Within r2SCAN+D3(BJ), C22H4F8O2 (P-1, no. 2) (at 2 GPa) is found to have a longest H bond length in the first coordination shell of 1.082 Å. Within r2SCAN+D3(BJ), C2H2N2S (Pnma, no. 62) is found to have a longest H bond length in the first coordination shell of 1.020 Å. Within r2SCAN+D3(BJ), C10H2Cl2O2S2 (P21/c, no. 14) (at 6 GPa) is found to have a longest H bond length in the first coordination shell of 1.075 Å and a relative volume variation of -19.38 %. C6H11NSe5 (P1) (at 6 GPa) was studied in HSE06+D3, where its longest H bond length in the first coordination shell equals 1.504 Å and its relative volume variation equals -22.02 %. C14H12O8S4 (P-1, no. 2) (+1.2% uniaxial deformation along [100]) was studied in r2SCAN+D3(BJ), where its longest H bond length in the first coordination shell equals 1.090 Å and its mean ε_trans equals -0.593 %. C4H5NO3 (P212121, no. 19) (at 4 GPa) was studied in HSE06+D3, where its longest H bond length in the first coordination shell equals 1.089 Å and its relative volume variation equals -16.06 %. Within HSE06+D3, C7H8S (P21, no. 4) (at 6 GPa) is found to have a longest H bond length in the first coordination shell of 1.348 Å and a relative volume variation of -24.42 %. C13H12N2O2 (P-1, no. 2) (at 1 GPa) was studied in rVV10, where its longest H bond length in the first coordination shell equals 1.100 Å and its relative volume variation equals -6.353 %. Within HSE06+D3, C5H11NO5 (Cc, no. 9) (at 2 GPa) is found to have a longest H bond length in the first coordination shell of 1.090 Å and a relative volume variation of -7.216 %.